Simulation summary

According to r²SCAN+rVV10, single Se atom on free-standing graphene, divacancy with 4 rim C → N substitutions (at the transition state for passing through) (remark: the top is no saddle, but the path's highest minimum) has a distance from the midplane of the sheet of 0.09 angstrom, a Bader charge on Se of 1.00 e, a μ_Se (PAW sphere) of 0.06 μ_B, a nearest-neighbour Se(guest)–N(sheet) separation of 2.00 angstrom, a greatest distance by which a membrane atom is displaced of 0.29 angstrom and a sheet deformation energy of 0.79 eV.
According to r²SCAN+rVV10, one Ca atom on free-standing monolayer 1H-MoS2 with Nb in place of one Mo (where it lands) (remark: this method missed its lab check) has a distance from the sheet's mid-plane of 3.36 angstrom.
According to r²SCAN+rVV10, one Ta atom on free-standing pristine monolayer 1H-MoS2, at 4% biaxial tension (at the transition state for passing through) (remark: the highest hop lies on one face, not in the crossing) has a distance from the sheet's mid-plane of 2.90 angstrom, a Bader charge of Ta of 1.10 e, a closest Ta–S distance of 2.31 angstrom, a closest Ta–Mo distance of 3.14 angstrom and a deformation energy of the sheet of 0.29 eV.
According to r²SCAN+rVV10, one Sc atom on free-standing monolayer 1H-MoSe2 with two Se vacancies, one in each face and as close as they can be (at the transition state for passing through) has a distance from the sheet's mid-plane of 0.53 angstrom, a Bader charge of Sc of 1.40 e, an atomic moment of scandium by Hirshfeld analysis of 0.19 μ_B, a N↑ − N↓ of 1 μ_B, a closest Sc–Mo distance of 2.60 angstrom and a closest Sc–Se distance of 2.77 angstrom.